First-principles data

* Sc2Rh4GaAl (P4/mmm): DFT-r2SCAN interband ε2 (3 eV) 13, interband ε2 (5 eV) 15
* Zn2MnI6 (C2/m): r²SCAN+U+rVV10 magnetic moment 0.00 μB per atom
* LiLa2VO6 (P-1, triclinic): DFT-r2SCAN energy above hull 0.0 meV/atom, cohesive energy 6.36 eV/atom, density 5.13 g/cm³
* HfZnAl4 (Cmmm, orthorhombic): DFT-r2SCAN elastic constant (C11) 174 GPa, elastic constant (C12) 72.8 GPa, elastic constant (C13) 78.5 GPa, elastic constant (C22) 153 GPa, elastic constant (C23) 75.3 GPa, elastic constant (C33) 161 GPa
* HfTiCo2Bi2 (Pm, monoclinic): DFT-r2SCAN electron density of states mass 3.8 m_e, effective density of conduction states at 300 K 1.9e+20 per cm³, distance to the next conduction band 0.00 eV, hole mass 0.90 m_e, hole density of states mass 2.5 m_e, effective density of valence states at 300 K 1e+20 per cm³
* ScPd15Zn4 (P4/mmm, tetragonal): DFT-r2SCAN electrons per atom (filled shells, Sc 3d) 1.7, band centre from the Fermi level (filled shells, Sc 3d) -2.62 eV, electrons per atom (filled shells, Pd 4d) 9.4, band centre from the Fermi level (filled shells, Pd 4d) -2.65 eV, electrons per atom (filled shells, Zn 3d) 10, band centre from the Fermi level (filled shells, Zn 3d) -7.01 eV
* CsNiAcF6 (Imma, orthorhombic): r²SCAN+U electrons per atom (filled shells, Ac 5f) 0.4, band centre from the valence band top (filled shells, Ac 5f) -2.89 eV, electrons per atom (filled shells, F 2p) 5.6, band centre from the valence band top (filled shells, F 2p) -2.61 eV
* CaIn2I2Br2 (C2/m, monoclinic): r²SCAN+rVV10 shifted to the HSE06 gap refractive index at long wavelengths 2.19, electronic permittivity 4.82, refractive index at 589 nm 2.33, birefringence at long wavelengths 0.093, birefringence at 589 nm 0.131, Abbe number 11
* Zr4Cu3Ga (Pmm2, orthorhombic): DFT-r2SCAN electrons per atom (filled shells, Zr 4d) 3.1, band centre from the Fermi level (filled shells, Zr 4d) -1.73 eV, electrons per atom (filled shells, Cu 3d) 9.6, band centre from the Fermi level (filled shells, Cu 3d) -3.55 eV, electrons per atom (filled shells, Ga 4s) 1.2, band centre from the Fermi level (filled shells, Ga 4s) -6.69 eV
* YRh4In6 (I-42m, tetragonal): DFT-r2SCAN interband ε2 (3 eV) 12, interband ε2 (5 eV) 6.9
* BaPt (P63/mmc, hexagonal): DFT-r2SCAN plasma frequency 2.32 eV, rms Fermi velocity 5.13 ×10⁵ m/s, resistivity times mean free path 50.7 ×10⁻¹⁶ Ω m², lowest plasma frequency 2.22 eV, highest plasma frequency 2.51 eV, resistivity times mean free path along best axis 48.8 ×10⁻¹⁶ Ω m²
* BeVF4 (Cmcm): r²SCAN+U nearest neighbours (Be–F) 1.51 Å, nearest neighbours (V–F) 2.05 Å